1. AgGa2AsTe2 (I-4m2): HLE17 calculated Eg (direct) 0.194 eV
2. MgZrRu4 (F-43m), +2% biaxial strain in the (001) plane: OFR2 cell volume per atom 16.0 Å^3/atom
3. SrPtZn (P4/nmm): rMS-RPBEl (remark: doubtful: it includes the strain energy of another functional's geometry) ΔEf -0.61 eV/atom
4. InGaBP3 (P63mc): DFT-r2SCAN lowest Γ-point phonon frequency excluding acoustic modes (imaginary reported as negative) 42.72 cm^-1